Calculated properties

Q: What does r²SCAN+rVV10 give for Ca3SnSe4 (P4/mmm, No. 123)?
A: The bulk modulus is 54 GPa.

Q: What does r2SCAN give for Li2Ni3F8 (C2/m, No. 12) (remark: the magnetic order is undecided)?
A: The magnetic moment is 0.46 μB/atom.